DFT results

ZrNbSe2Te2 [P-3m1] | rev-vdW-DF2 | V/N: 25.2 Å^3/atom